First-principles data

amorphous gallium zinc oxide with an atomic Ga:Zn ratio of 5:1, Ga atom (bonded to 4 O at 1.82 to 1.86 Å) (the lower in coupling of 2 such), quenched sample no. 2, free of defects by LAK on r²SCAN geometries (remark: such values missed their lab check; a learned potential made the glass; the sign means little, as η is near 1) => quadrupole coupling C_Q of ⁷¹Ga -14.0 MHz
amorphous In-Ga-Zn-O (In:Ga:Zn = 1:4:1), Ga atom (bonded to 4 O at 1.82 to 1.88 Å), quenched sample no. 2, free of defects by LAK on r²SCAN geometries (remark: such values missed their lab check; a learned potential made the glass) => quadrupole coupling C_Q of ⁷¹Ga 14.4 MHz
amorphous InGaZnO4 (cooled at 270 K/ps), Ga atom (bonded to 4 O; 3.49 Å from the defect) at an O vacancy (charge +2; the missing O was bonded to 2 In and 2 Zn; nearest metals In at 2.4 Å, Zn at 2.4 Å, In at 2.4 Å, Zn at 2.5 Å and Zn at 3.2 Å) by HSE06 on r²SCAN geometries (remark: such values missed their lab check; a learned potential made the glass) => quadrupole coupling C_Q of ⁷¹Ga 22.5 MHz
amorphous In-Ga-Zn oxide (In:Ga:Zn = 1:3:6), Ga atom (bonded to 4 O; 3.18 Å from the defect) at interstitial H (charge +1; as a hydroxyl; nearest metals Ga at 2.4 Å, Zn at 2.4 Å, Zn at 2.6 Å, Ga at 3.2 Å and Zn at 3.4 Å) by HSE06 on r²SCAN geometries (remark: such values missed their lab check; a learned potential made the glass) => quadrupole coupling C_Q of ⁷¹Ga 14.2 MHz
amorphous In-Ga-Zn-O (In:Ga:Zn = 2:1:2), Ga atom (bonded to 5 O; 2.96 Å from the defect) at interstitial H (charge -1; as H on metal; nearest metals In at 1.8 Å, In at 2.0 Å, In at 3.0 Å, Ga at 3.0 Å and Zn at 3.2 Å) by HSE06 on r²SCAN geometries (remark: such values missed their lab check; a learned potential made the glass; usually not the lowest form at this charge) => quadrupole coupling C_Q of ⁷¹Ga 26.6 MHz
Ga2O3 with an amorphous structure, Ga atom (bonded to 5 O at 1.85 to 2.25 Å), quenched sample no. 4, free of defects by HSE06 on r²SCAN geometries (remark: such values missed their lab check; a learned potential made the glass) => quadrupole coupling C_Q of ⁷¹Ga -18.4 MHz
amorphous In-Ga-Zn-O (In:Ga:Zn = 1:3:2), Ga atom (bonded to 5 O; 3.83 Å from the defect) at interstitial H (charge -1; as H on metal; nearest metals Zn at 1.9 Å, In at 1.9 Å, Ga at 2.6 Å, In at 2.8 Å and Zn at 2.8 Å) by LAK on r²SCAN geometries (remark: such values missed their lab check; a learned potential made the glass; usually not the lowest form at this charge; includes a lasting rearrangement of the glass; the sign means little, as η is near 1) => quadrupole coupling C_Q of ⁷¹Ga 20.2 MHz
amorphous In-Ga-Zn oxide (In:Ga:Zn = 2:3:1), Ga atom (bonded to 4 O; 3.48 Å from the defect) at an O vacancy (charge +2; the missing O was bonded to 1 In and 2 Ga; nearest metals In at 2.1 Å, Ga at 2.3 Å, Ga at 2.5 Å, Ga at 2.6 Å and Ga at 3.5 Å) by r2SCAN meta-GGA (remark: such values missed their lab check; a learned potential made the glass) => quadrupole coupling C_Q of ⁷¹Ga -23.7 MHz, field-gradient asymmetry η 0.82
amorphous In-Ga oxide (In:Ga = 1:2), Ga atom (bonded to 4 O at 1.81 to 1.89 Å) (the 2nd highest in coupling of 3 such), defect-free, quenched sample 2 by LAK on r²SCAN geometries (remark: such values missed their lab check; a learned potential made the glass) => quadrupole coupling C_Q of ⁷¹Ga -15.4 MHz
amorphous indium gallium oxide with an atomic In:Ga ratio of 3:1, Ga atom (bonded to 4 O at 1.80 to 1.90 Å), quenched sample no. 3, free of defects by r2SCAN meta-GGA (remark: such values missed their lab check; a learned potential made the glass) => quadrupole coupling C_Q of ⁷¹Ga 20.6 MHz, field-gradient asymmetry η 0.50
amorphous In-Ga-Zn-O (In:Ga:Zn = 4:2:3), Ga atom (bonded to 5 O; 3.77 Å from the defect) at an O vacancy holding one H (charge +1; as H on metal; the missing O was bonded to 3 In; nearest metals In at 2.1 Å, In at 2.2 Å, In at 2.4 Å, In at 3.1 Å and In at 3.2 Å) by LAK on r²SCAN geometries (remark: such values missed their lab check; a learned potential made the glass) => quadrupole coupling C_Q of ⁷¹Ga -23.7 MHz
amorphous In-Ga-Zn oxide (In:Ga:Zn = 1:2:1), Ga atom (neighbours O at 1.83, 1.85, 1.87 and 1.87 Å; nearest metal Zn at 2.87 Å; 2.39 Å from the defect) at interstitial H (charge +1; as a hydroxyl; nearest metals Ga at 2.4 Å, Zn at 2.7 Å, In at 2.7 Å, Ga at 2.8 Å and In at 3.0 Å) by LAK on r²SCAN geometries (remark: such values missed their lab check; a learned potential made the glass) => quadrupole coupling C_Q of ⁷¹Ga 22.6 MHz, field-gradient asymmetry η 0.69
amorphous In-Ga-Zn oxide (In:Ga:Zn = 3:1:2), Ga atom (bonded to 4 O; to 5 O without the defect; 3.07 Å from the defect) at an O vacancy holding two H (charge 0; as two H on metals; the missing O was bonded to 2 In and 1 Ga; nearest metals In at 1.8 Å, Ga at 2.1 Å, In at 2.4 Å, Ga at 3.1 Å and Zn at 3.4 Å) by HSE06 on r²SCAN geometries (remark: such values missed their lab check; a learned potential made the glass; includes a lasting rearrangement of the glass) => quadrupole coupling C_Q of ⁷¹Ga 19.4 MHz
amorphous In-Ga oxide (In:Ga = 1:5), Ga atom (bonded to 5 O; 3.51 Å from the defect) at an O vacancy holding one H (charge +1; as H on metal; the missing O was bonded to 1 In and 3 Ga; nearest metals Ga at 2.0 Å, In at 2.3 Å, Ga at 2.4 Å, Ga at 2.9 Å and In at 3.6 Å) by LAK on r²SCAN geometries (remark: such values missed their lab check; a learned potential made the glass) => quadrupole coupling C_Q of ⁷¹Ga 14.0 MHz